Simulation summary

HSE06 predicts that In4As3Sb (space group I-42m) has a calculated widest gap near the Fermi level of 0.227 eV and a calculated gap between filled and empty levels of 0.227 eV.
HSE06 gives Ir2Ba4O9 (space group P-3m1) a calculated band gap of 0.0 eV.
PBEsol gives MoTi3C4(010) surface (space group C2/m) (film thickness 6.1 Å) a density of states within about 0.2 eV of the Fermi level of 0.477 states/eV per atom.
vdW-DF2 predicts that Heusler GaCo2Ti has a density of states within about 0.4 eV of the Fermi level of 0.576 states/eV per atom, a spin polarisation near the Fermi level of 44.44 % and a largest spin moment on one atom of 0.562 μB.
PET-OMat-S (machine-learned potential) gives Ti3CrMn4 (space group P4/mmm) a volume of 13 Å³ per atom.
LDA predicts that a freestanding sheet of Hf3S4Se2 (space group P31m) (4L) has an electron affinity of 5.4 eV.
HSE06 predicts that a neutral Al vacancy (site 2 of 6) in Al3N2P (space group Cm) (36-atom cell, from the pure elements) (remark: doubtful: it includes the strain energy of another functional's geometry) has a formation energy of 5.4 eV.
PBEsol predicts that Pt5Cr(110) surface (space group P4/mmm) (film thickness 7.7 Å) (remark: doubtful) has a work function of 5.4 eV.